Computed values

amorphous InGaZnO4 with a low mass density of 5.24 g cm⁻³, O atom (bonded to 2 Ga and 1 Zn; 2.87 Å from the defect) at an O vacancy holding one H (charge -1; as H on metal; the missing O was bonded to 2 In and 2 Zn; nearest metals In at 1.7 Å, Zn at 1.8 Å, In at 2.1 Å, Zn at 2.3 Å and Ga at 3.4 Å)
functional: r2SCAN meta-GGA
remark: such values missed their lab check; a learned potential made the glass; it may ionize in a larger cell; metals trap two of the electrons, and in HSE06 such forms are almost never as stable as charge +1
¹⁷O C_Q: 4.98 MHz
electric-field-gradient (EFG) asymmetry η: 0.40